Computed values

crystal & symmetry & system & method & remark & result \\
\hline
trigonal Ba3AlSn2O9 & P-3m1 & neutral missing tin atom (v_Sn), relative to the pure elements, supercell of 30 atoms & PET-OMat-S (machine-learned potential) & - & formation energy 8.62 eV \\
Cd6S2Se3Te & P31m & (10-10) surface, 19.3 Å film & TM & doubtful: it includes the strain energy of another functional's geometry & surface energy per unit area 0.36 J m-2 \\
monoclinic SrGeSe3(001) & C2/m & film 18.8 angstroms in thickness & GGA-PBEsol & - & electron affinity χ 3.78 eV \\
YAgOSe & R-3m & (11-20) surface, 7.9 Å film & DFT-LDA & - & electron affinity χ 4.13 eV \\
tetragonal Cs2Sr2AsBi & P4mm & - & HSE & - & calculated widest DOS gap near the Fermi level EF 1.474 eV; calculated highest occupied to lowest unoccupied eigenvalue gap 1.474 eV \\
orthorhombic SrBiCuS2Se & Cmcm & - & r²SCAN & - & cell length a 4.041 Å; b lattice parameter 13.28 Å; cell length c 10.76 Å; density 5.786 g/cm3; average nearest-neighbour interatomic distance 2.579 Å; average nearest-neighbor distance around Se (CN = 2) 2.544 Å \\
tetragonal GaGe2Bi & I-42d & aluminum on the germanium site (Al_Ge), substituted fraction x = 1/16 & MACE-MPA-0 (machine-learned potential) & - & substitutional energy 0.20 eV \\
La3Li3Bi2Sb2 & I-4 & - & MACE-MPA-0 (machine-learned potential) & - & atomic volume 26.4 Å³/atom \\
rhombohedral TaCoNiSi3 & R3m & manganese on the cobalt site (Mn_Co), substituted fraction x = 1/4 & optB88-vdW & doubtful: it includes the strain energy of another functional's geometry & substitutional energy 0.63 eV \\
monoclinic Mg3Cd2HgTe6 & Cm & neutral missing cadmium atom (v_Cd) (site 1 of 2), relative to the pure elements, supercell of 36 atoms & AM05 & doubtful: it includes the strain energy of another functional's geometry & formation energy 2.78 eV \\
rhombohedral Pt2BiSe3 & R-3m & neutral missing bismuth atom (v_Bi), 48-atom host supercell & GAM & - & DOS near EF (about ±0.4 eV) 0.426 states/eV per atom \\
trigonal CaYCu2Ge2 & P-3m1 & neutral missing copper atom (v_Cu), relative to the pure elements, supercell of 24 atoms & GGA-PBEsol & - & formation energy 1.01 eV \\
C40 TaSi2(11-20) & - & film 3.2 angstroms in thickness & HSEsol & doubtful: it includes the strain energy of another functional's geometry & surface energy per unit area 2.40 J m-2 \\
orthorhombic Fe5Al6 & Immm & - & MEAM (force field) & - & atomic volume 13.4 Å³/atom \\
monoclinic Mo5Ag & C2/m & - & DFT-LDA & - & DOS near EF (about ±0.4 eV) 0.698 states/eV per atom \\
tetragonal Hf2CoAl8 & P4/mmm & neutral missing aluminum atom (v_Al) (site 3 of 3), 33-atom host supercell & r²SCAN & - & average outward displacement of the defect's nearest neighbors -0.037 Å; displacement d_max of the most displaced host atom 0.344 Å \\